According to PET-OMAD-S (machine-learned potential), HfZrPt2GaBi (space group I-4) has a cell volume per atom of 20.8 Å³ per atom.